Crystal	Space group	Method	Remark	Energy of mixing from LiTiIrSn and NaTiIrSn in the F-43m structure [meV/atom]
Sn2Ir2Ti2LiNa	P-4m2	LDA	doubtful: it includes the strain energy of another functional's geometry	7.693